{"formula": "Y2NiAs", "sg": "Amm2", "xc": "DFT (r2SCAN)", "CIE 1976 lightness": 74, "colour parameter a*": -2, "CIE 1976 b* coordinate": 4, "chroma (C*ab)": 4}
{"formula": "SrMgCu₂Zn₂", "sg": "P3̄m1", "xc": "DFT (r2SCAN)", "CIE 1976 lightness": 86, "colour parameter a*": 9, "CIE 1976 b* coordinate": 12, "chroma (C*ab)": 15}
{"formula": "Ca4MgGa2", "sg": "R-3m", "xc": "DFT (r2SCAN)", "CIE 1976 lightness": 74, "colour parameter a*": 4, "CIE 1976 b* coordinate": -10, "chroma (C*ab)": 11}
{"formula": "Sc₃PS₂", "sg": "Immm", "xc": "DFT (r2SCAN)", "CIE 1976 lightness": 46, "colour parameter a*": 11, "CIE 1976 b* coordinate": -13, "chroma (C*ab)": 17}
{"formula": "Ti3NbGe2C2", "sg": "P3m1", "xc": "DFT (r2SCAN)", "CIE 1976 lightness": 73, "colour parameter a*": 3, "CIE 1976 b* coordinate": -2, "chroma (C*ab)": 3}
{"formula": "YSc2Al6", "sg": "P6/mmm", "xc": "DFT (r2SCAN)", "CIE 1976 lightness": 76, "colour parameter a*": 4, "CIE 1976 b* coordinate": -3, "chroma (C*ab)": 5}
{"formula": "La₂PtIn", "sg": "Cmcm", "xc": "DFT (r2SCAN)", "CIE 1976 lightness": 77, "colour parameter a*": -3, "CIE 1976 b* coordinate": 11, "chroma (C*ab)": 11}
{"formula": "Sm2Cu2In", "sg": "P4/mbm", "xc": "DFT (r2SCAN)", "CIE 1976 lightness": 74, "colour parameter a*": 0.00, "CIE 1976 b* coordinate": 1, "chroma (C*ab)": 1}
{"formula": "ScPt₂Au", "sg": "I4/mmm", "xc": "DFT (r2SCAN)", "CIE 1976 lightness": 79, "colour parameter a*": 3, "CIE 1976 b* coordinate": 5, "chroma (C*ab)": 6}
{"formula": "La₄YGa₅", "sg": "P4/mmm", "xc": "DFT (r2SCAN)", "CIE 1976 lightness": 83, "colour parameter a*": -1, "CIE 1976 b* coordinate": 0.00, "chroma (C*ab)": 1}
{"formula": "La₆Pt₁₃Al₄", "sg": "Im3̄m", "xc": "DFT (r2SCAN)", "CIE 1976 lightness": 76, "colour parameter a*": 5, "CIE 1976 b* coordinate": 10, "chroma (C*ab)": 11}
{"formula": "Y₃SnSe₂", "sg": "C2/c", "xc": "r2SCAN+rVV10", "CIE 1976 lightness": 66, "colour parameter a*": -1, "CIE 1976 b* coordinate": -1, "chroma (C*ab)": 2}
{"formula": "Ca₂Pd₃Au", "sg": "R3̄m", "xc": "DFT (r2SCAN)", "CIE 1976 lightness": 80, "colour parameter a*": 1, "CIE 1976 b* coordinate": 5, "chroma (C*ab)": 6}
{"formula": "CuZn₂MnS₄", "sg": "I4̄2m", "xc": "DFT (r2SCAN)", "CIE 1976 lightness": 44, "colour parameter a*": 0.00, "CIE 1976 b* coordinate": -11, "chroma (C*ab)": 11}
{"formula": "Zr₃Ru₂Zn", "sg": "P4/mmm", "xc": "DFT (r2SCAN)", "CIE 1976 lightness": 79, "colour parameter a*": 0.00, "CIE 1976 b* coordinate": 5, "chroma (C*ab)": 5}
{"formula": "TmAu₂", "sg": "I4/mmm", "xc": "DFT (r2SCAN)", "CIE 1976 lightness": 80, "colour parameter a*": -8, "CIE 1976 b* coordinate": 17, "chroma (C*ab)": 19}